Zr3Ta5Si8 (Pm) was studied in DFT (r2SCAN), where its calculated electronic band gap equals 0.00 eV.